Calculated properties

At the r2SCAN level, GaBS3(10-14) in R-3c shows an ionization energy of 6.7 eV.
According to r2SCAN, Mn2FeO3(100) in Ibam has an ionization energy of 3.6 eV.
According to r2SCAN+rVV10, the (100) surface of Tl2HgSnTe4 in I-42m has an ionization energy of 5.4 eV.
At the r2SCAN+U level, NiO(10-10) in P6_3/mmc shows an ionization energy of 5.3 eV. When NiO (phase not stated) is measured, the ionisation energy is 5.4 eV (approximate, p-type).
According to r2SCAN, AlCrO2(01-12) in R-3m has an ionization energy of 4.1 eV.
At the r2SCAN level, the (010) surface of GeTcO4 in Pmn21 shows an ionization energy of 7.2 eV.
At the r2SCAN level, the (010) surface of Cs3TlSc2Te6 in C2/c shows an ionization energy of 4.6 eV.
According to r2SCAN, AgSbSe(001) in P2_1/c has an ionization energy of 4.8 eV.
At the r2SCAN level, the (131) surface of YMgZrN3 in C2/m shows an ionization energy of 3.7 eV.
At the r2SCAN+U level, Mn2MoO5(001) in I4_1/amd shows an ionization energy of 5.5 eV.
At the r2SCAN level, Fe2GeO5(112) in P4_2/mbc shows an ionization energy of 6.5 eV.
According to r2SCAN+rVV10, the (10-14) surface of BaIn2Sb2 in R-3m has an ionization energy of 3.4 eV.
According to r2SCAN, the (0001) surface of Ba2SbI in R-3m has an ionization energy of 4.3 eV.
At the r2SCAN level, BN(010) in Amm2 shows an ionization energy of 5.1 eV.
According to r2SCAN, the (110) surface of CuAl2PN4 in Pmn21 has an ionization energy of 4.7 eV.
At the r2SCAN level, the (100) surface of Ag4AlVO6 in Pmn21 shows an ionization energy of 5.7 eV.
At the r2SCAN level, Ba2LaF7(031) in Immm shows an ionization energy of 7.7 eV.
According to r2SCAN, NaBaTaReO6(001) in P4_2/mmc has an ionization energy of 2.5 eV.
At the r2SCAN+rVV10 level, Rb2PbSn(100) in C2/c shows an ionization energy of 2.5 eV.
According to r2SCAN+rVV10, Cu2GeSb2S6(101) in I-42m has an ionization energy of 5.1 eV.
According to r2SCAN, CuZr2N3(10-14) in R-3m has an ionization energy of 4.2 eV.
According to r2SCAN+U, norbergite-type Fe3BO6(101) has an ionization energy of 6.9 eV.
At the r2SCAN level, AlBN2(102) in I-42d shows an ionization energy of 5.7 eV.
At the r2SCAN level, Ra2Ba3AuSb3(0001) in P6_3/mcm shows an ionization energy of 2.6 eV.
According to r2SCAN, the (11-1) surface of CaSiO3 in P21/m has an ionization energy of 7.0 eV.
According to r2SCAN, NaNbF6(100) in Fm-3m has an ionization energy of 10.3 eV.
According to r2SCAN, CaAlSi4N7(11-20) in P6_3mc has an ionization energy of 5.9 eV.
According to r2SCAN+rVV10, ReO2(110) in Pbcn has an ionization energy of 5.6 eV.
According to r2SCAN+D4, ScOBr(110) in P2_13 has an ionization energy of 7.2 eV.
At the r2SCAN level, the (100) surface of P3N5 in P21/c shows an ionization energy of 6.7 eV.
According to r2SCAN, NaNbN2(10-14) in R-3m has an ionization energy of 4.1 eV.
At the r2SCAN+rVV10 level, AgCu2SbS4(001) in I-42m shows an ionization energy of 5.3 eV.